Calculated properties

formula & space group & theory & CIE L* & CIE a* & b* & CIELAB chroma C* \\
\hline
GaNi$_7$Ge$_2$ & I4/mmm, tetragonal & r2SCAN & 81 & 2 & 8 & 9 \\
In$_2$Pt$_8$Mg & Immm, orthorhombic & r2SCAN & 82 & 1 & 4 & 4 \\